First-principles data

Formula, Space group, System, Method, Remark, Result
"4H-SiC(0001), with one H on each top Si atom", -, "band of the bend of SiH bonded to three C (8 modes per cell) at the reacting site before the step Si-H* + SiMe3(NMe2) → Si-SiMe3* + HNMe2, 1.0 nm² cell", PBEsol, not checked against measurements, I_IR per cell (E ⊥ surface) 0.0 km/mol
short-circuited IrO₂(100)/Pca2_1-Hf₀.₅Zr₀.₅O₂(001)/IrO₂(100) heterostructure with each electrode terminated by its O plane, -, "8 cation planes thick, ordered alloy, rutile IrO2 strained to fit the film, abrupt single-domain model, polarization counted from cubic fluorite", TASK on r2SCAN+rVV10 geometries, the same calculation in r2SCAN+rVV10 missed its lab check; includes any change in the interface's bonding, ΔΦ_B for electrons (P away from electrode − P toward electrode) 1.90 eV
α-cristobalite SiO2(101) with 4.9 single silanols per nm², -, "surface O atom (bonded to Si, and to Si of the adsorbate; 0.4 Å below the adsorbate-free surface's top heavy atom) beside the adsorbed product of the step O-Si(OEt)3* + H2O → O-Si(OH)(OEt)2* + EtOH (earlier: Si(OEt)4 binds at O-H and loses OEt as EtOH), coverage 0.61 per nm²", r2SCAN on r2SCAN+rVV10 geometries, the product may have lower forms, "Bader charge on O in the ground state -1.63 e; O Bader charge (core-hole state, incl. hole charge) -0.91 e"
gas-phase dissociative ionization e⁻ + CuCp(C2Me2) → Cu(C2Me2) + Cp⁺ + 2 e⁻, -, C2Me2: 2-butyne, B2GP-PLYP-D3(BJ)//ωB97X-D3(BJ), not checked against measurements, thermodynamic threshold (T = 0 K) 11.93 eV
the gas-phase reaction InH2(NEt2) → InH2 + NEt2, -, -, a collision-limit estimate on PBE0-D3(BJ), not checked against measurements, upper limit of log10 k∞ (k∞ in s⁻¹) at 200 °C -8.8; upper limit of log10 k∞ (k∞ in s⁻¹) at 300 °C -4.1; upper limit of log10 k∞ (k∞ in s⁻¹) at 400 °C -0.8
SiI adsorbed on Si-terminated MnP-type RhSi(011) (axes b < a < c), -, -, rev-vdW-DF2, "some starts fell apart, so it may be short-lived", smallest bond length between Si of the adsorbate and Rh of the surface 2.42 Å; minimum Si-Si bond length between adsorbate and surface 2.50 Å; internal Si-I bond length of the adsorbate 2.49 Å
dissociation of adsorbed CH₂CC into adsorbed CHCC and H on Ru(10-15), -, -, RPBE//rev-vdW-DF2, -, activation barrier relative to the adsorbed reactant 0.93 eV
monoclinic (P21/c) HfO2 with Sr on 3.12% of the cation sites and compensating vacancies on 1.56% of the O sites, -, "clamped to the polar phase's (111) plane at +1% biaxial strain, in its own lowest orientation, one quasi-random Hf31SrO63 cell", r2SCAN, not checked against measurements, "ε_r^S (static, mean) 18.7; static relative permittivity perpendicular to the film plane, strain held fixed, long axis inclined about 55° and twofold axis about 55° to the normal, the normal within the obtuse monoclinic angle 20.6; average high-frequency dielectric constant ε_∞ 4.66; smallest principal component of the clamped static dielectric tensor 16.0; intermediate principal component of the static permittivity tensor (clamped) 19.4; largest principal static relative permittivity ε^S 20.8"
Al, Fm-3m, "under a constant hydrostatic pressure of 8 GPa, in tension along [100], other stresses relaxed, stress and strain counted from the hydrostatic state", r2SCAN, -, strain perpendicular to both the pulling direction and [010] at 1% axial extension -0.3 %; strain perpendicular to both the pulling direction and [010] at 2.5% axial extension -0.7 %; strain perpendicular to both the pulling direction and [010] at 5% axial extension -1.4 %; strain perpendicular to both the pulling direction and [010] at 7.5% axial extension -1.9 %; strain perpendicular to both the pulling direction and [010] at 10% axial extension -2.4 %; strain perpendicular to both the pulling direction and [010] at 12.5% axial extension -2.8 %
gaseous trichloro(propyl)silane (Si(nPr)Cl3), -, "Cl atom (bonded to Si; one of 3 alike), isolated molecule", r2SCAN ΔSCF on r2SCAN+rVV10 geometries, -, vacuum-referenced Cl 2p3/2 core-level binding energy calibrated against one experimental peak 206.15 eV; chemical shift ΔE_b of the chlorine 2p3/2 binding energy relative to chlorine bonded to hydrogen in HCl vapour -1.24 eV; initial-state contribution to the Cl 2p3/2 core-level shift relative to Cl bonded to H in gas-phase HCl -0.05 eV; final-state contribution to the Cl 2p3/2 core-level shift relative to Cl bonded to H in gas-phase HCl -1.19 eV
the gas-phase dissociative ionization e⁻ + MoH2Cl3 → MoHCl3 + H⁺ + 2 e⁻, -, -, B2GP-PLYP-D3(BJ)//ωB97X-D3(BJ), not checked against measurements, thermodynamic threshold (T = 0 K) 15.44 eV
a C vacancy near the interface of SiO2 on 4H-SiC(11-20), -, "3.8 Å into the 4H-SiC from interface 2, at a site bonded to 4 Si", HSE06, one site in one model; a metastable level; a nearby site is lower; a lower state of another sort isn't counted; this method missed its lab check, fixed-geometry +2 → +1 level above the valence-band edge of 4H-SiC 2.02 eV; reorganisation energy released in charge state +1 after vertical charge transition from +2 0.57 eV; fixed-geometry +1 → +2 level above the valence-band edge of 4H-SiC 0.79 eV; reorganisation energy released in charge state +2 after vertical charge transition from +1 0.66 eV; mass-weighted displacement ΔQ between charge states +2 and +1 2.2 amu^½ Å
amorphous In-Ga-Zn oxide (In:Ga:Zn = 2:1:3), -, "Zn atom (bonded to 4 O; 3.55 Å from the defect) at an O vacancy holding one H (charge -1; as H on metal; the missing O was bonded to 1 In and 2 Zn; nearest metals Zn at 1.9 Å, Zn at 2.2 Å, In at 2.4 Å, In at 2.8 Å and Zn at 3.1 Å)", LAK on r2SCAN geometries, "such values missed their lab check; a learned potential made the glass; it may ionize in a larger cell; metals trap two of the electrons, and in HSE06 such forms are almost never as stable as charge +1", ⁶⁷Zn NQCC (C_Q) 23.4 MHz
the gas-phase dissociative ionization e⁻ + CrOCl4 → CrOCl3⁺ + Cl + 2 e⁻, -, -, r2SCAN-D4//ωB97X-D3(BJ), not checked against measurements; the double hybrid and the other functionals disagree, thermodynamic threshold (T = 0 K) 10.38 eV
"clean Si(001)-2×1, strained by +1.5% in its plane", -, "reaction P (second layer) + Si (top layer) → P (top layer) + Si (second layer) (direct exchange between the top two layers; the two bonded atoms swap places directly, with no adatom or vacancy to help), 2.44 nm² cell", r2SCAN+rVV10, a bare dimer is flat rather than buckled in some state; its electronic state is in doubt; on this stretched face a flat dimer may be lower, ZPE correction to E_a -0.03 eV
low-density non-crystalline InGaZnO₄ (mass density 4.75 g/cm³), -, "Ga atom (bonded to 4 O; 3.46 Å from the defect) at an O vacancy holding two H (charge 0; as two H on metals; the missing O was bonded to 1 In and 3 Zn; nearest metals Zn at 1.9 Å, In at 2.0 Å, Zn at 2.1 Å, Zn at 2.9 Å and Zn at 3.1 Å)", LAK on r2SCAN geometries, "such values missed their lab check; a learned potential made the glass; the sign means little, as η is near 1", C_Q (e²qQ/h) of ⁷¹Ga 32.4 MHz
H-terminated Si₀.₅Ge₀.₅(100)-(2×1) (one H per dimer atom), -, "surface Ge atom (bonded to H and 2 Ge, and to Ga of the adsorbate; 0.2 Å above the adsorbate-free surface's top heavy atom) beside reacted GaMe3 (split into C2H6Ga (on Ge) and CH3 (on Si)), coverage 0.82 per nm²", r2SCAN on r2SCAN+rVV10 geometries, one random arrangement of the alloy; other products may be lower, "Bader charge on Ge in the ground state 0.14 e; Ge Bader charge (core-hole state, incl. hole charge) -0.09 e"
Rh₃Te₂, Cmcm, "r2SCAN structure, axes a < c < b", r2SCAN+SOC + Boltzmann transport with a constant relaxation time, the same calculation in r2SCAN missed its lab check on Hall coefficients for a constant mean free path; the mean Hall coefficient's sign depends on the scattering that is assumed; so anisotropic that a polycrystal's value can lie far from the mean, "ordinary low-field Hall coefficient R_H for B ∥ a at 295 K (negative for electrons) -3.44 ×10⁻¹⁰ m³/C; weak-field ordinary Hall coefficient at 295 K with the magnetic field along the b axis 4.77 ×10⁻¹⁰ m³/C; ordinary part of the weak-field Hall coefficient at 295 K for H//c (R_H < 0 if electron-like) 2.43 ×10⁻¹⁰ m³/C; 295 K ordinary Hall coeff. (low field, avg. over directions, − for electrons, + for holes) 1.25 ×10⁻¹⁰ m³/C"
N on O's site in amorphous In-Ga-Zn oxide (In:Ga:Zn = 1:3:2), -, "charge -1, as a nitride ion, with N bonded to Ga at 1.89 Å, Ga at 1.97 Å, In at 2.07 Å, In at 2.26 Å", r2SCAN, a learned potential made the glass, wavenumber of the highest harmonic normal mode of the defect in a frozen host 768 cm⁻¹; Bader effective charge of that N -1.59 e
aqueous cleavage of the Si-Si bond of SiH(OSiH3)(SiH3)-SiH3 (a cluster model of silicon's native oxide) by water, -, "3 further explicit waters, in pure water, associative path", ωB97M-V/C-PCM//B3LYP-D4, "this method missed its lab check; in ωB97M-V/SMD it lies below a neighboring minimum, so is no barrier from that side", "G_rel of the 2nd TS (H transfer, 25 °C, reference: reactants at infinite separation) 92.7 kJ mol⁻¹"
"Ca-Ti co-doped h-BN-like AlN (25% Ca, 25% Ti of cation sites), constrained to be planar", -, "stress-free, one quasi-random Al24Ca12Ti12N48 cell", HSE06 on r2SCAN+rVV10 geometries, this method missed its lab check, calculated band-gap energy (counting any defect levels) 1.59 eV
amorphous InGaZnO_x (In/Ga/Zn molar ratio 4/1/1), -, "In atom (bonded to 6 O; 3.95 Å from the defect) at interstitial H (charge -1; as H on metal; nearest metals In at 1.8 Å, Zn at 2.1 Å, In at 2.6 Å, Zn at 2.8 Å and In at 3.0 Å)", r2SCAN, "not checked against measurements; a learned potential made the glass; usually not the lowest form at this charge; without the cell's charged background, about 0.2 eV higher per unit of positive charge; with the core hole its sign may differ", initial-state contribution to the In 1s binding energy shift from the average over In atoms in the defect-free film 0.27 eV; initial-state In 1s core-level binding energy shift relative to the same atom in the defect-free structure 0.09 eV
cobalt–zinc neutral-atom pair in isolation, -, "lowest electronic state found, head-on collision, by centre-of-mass energy", scalar-relativistic MP2, not checked against measurements, minimum approach distance at an energy of 1 eV 1.890 Å; minimum approach distance at an energy of 3 eV 1.721 Å; minimum approach distance at an energy of 10 eV 1.482 Å; minimum approach distance at an energy of 100 eV 0.975 Å; minimum approach distance at an energy of 300 eV 0.754 Å
"Gd-doped layered hexagonal AlN (33.3% of cation sites, layers held flat)", -, "clamped to the wurtzite phase's (0001) plane at +2% biaxial strain, one quasi-random Al32Gd16N48 cell", PBEsol, not checked against measurements, a 3.421 Å; lattice constant c 4.823 Å